## N3 Nb1 Zr2 (space group P-3m1, trigonal)
optB88-vdW results
remark: doubtful: it includes the strain energy of another functional's geometry
formation energy: -1.7 eV/atom

## Hf1 O6 Si2 (space group C222, orthorhombic)
PBE results
remark: doubtful: it includes the strain energy of another functional's geometry
formation energy: -2.9 eV/atom

## As3 Ga2 In1 (space group C2221, orthorhombic)
PBE results
remark: doubtful: it includes the strain energy of another functional's geometry
formation energy: -0.3 eV/atom

## copper antimony ditelluride (CuSbTe2) (space group R-3m, rhombohedral)
MACE-MPA-0 (machine-learned potential) results
formation energy: 0.0 eV/atom

## ordered Mg0.5Hg0.5Se0.5Te0.5 (space group Pmm2, orthorhombic)
PBEsol results
formation energy: -0.6 eV/atom

## Si4 Ta1 Ti1 (space group Amm2, orthorhombic)
PBE results
formation energy: -0.4 eV/atom

## Bi1 Mn2 O6 Sr1 (space group I4mm, tetragonal), spins ferromagnetic
r2SCAN results
remark: doubtful: it includes the strain energy of another functional's geometry
formation energy: -2.2 eV/atom

## C3 Hf1 Mo1 Ta1 (space group C2/m, monoclinic)
PET-MAD-S 1.6 (machine-learned potential) results
formation energy: -0.6 eV/atom

## ordered CuSn0.5Ge0.5O3 (space group R3, rhombohedral)
PBEsol results
formation energy: -1.2 eV/atom

## Ba1 O6 Pb1 Ti2 (space group P4mm, tetragonal)
SevenNet-l3i5 (machine-learned potential) results
formation energy: -2.7 eV/atom

## Ba2 Br2 Co1 S2 (space group I4/mmm, tetragonal), spins ferromagnetic
revPBE results
formation energy: -1.5 eV/atom

## zircon-type BNbO4
r2SCAN results
formation energy: -2.8 eV/atom